{"formula": "gaseous V(NtBu)(OiPr)3", "xc": "PBE0-D3(BJ)", "d(V-N), centre to ligand [Å]": 1.615, "d(V-O), centre to ligand [Å]": 1.766, "intrinsic atomic orbital partial charge on the central vanadium [e]": 1.38, "q(V) of the central atom from Bader analysis [e]": 2.19}
{"formula": "gaseous V(NEtMe)⁻", "case": "quartet, anion of: (ethylmethylamido)vanadium", "xc": "ωB97X-D3(BJ)", "V–N distance [Å]": 1.932}